crystal, symmetry, method, average volume per atom [Å³/atom]
BaLaV2O6, P2, r²SCAN+U, 12